First-principles data

With SOGGA, we obtain for Ti₆C (space group P3̄1m, no. 162) a volume of 15.3 Å³ per atom.

Calculations on YRu₂P₂ (space group P4/nmm, no. 129) with OFR2 yield a near-Fermi-level density of states (DOS, window half-width ≈ 0.2 eV) of 0.526 states/eV per atom.

Calculations on ScPt₂Hg (space group P4/mmm, no. 123) with hybrid DFT (HSE06) yield a near-Fermi-level density of states (DOS, window half-width ≈ 0.2 eV) of 0.325 states/eV per atom and a mean Fermi velocity ⟨vF⟩ of 7.434 10⁵ m/s.

With DFT (PBEsol), we obtain for In₃GaPAs₃ (space group Cm, no. 8) a volume of 26.1 Å³ per atom.